wurtzite ZnO (space group P63mc), Ag on Zn's site next to a vacancy of Zn, charge -2, spin 1/2, about Cs symmetry by r²SCAN on HSE06 geometries → net unpaired spin on all silver atoms combined 0.39 electrons, net unpaired spin on all oxygen atoms combined 0.56 electrons, net unpaired spin on all zinc atoms combined 0.04 electrons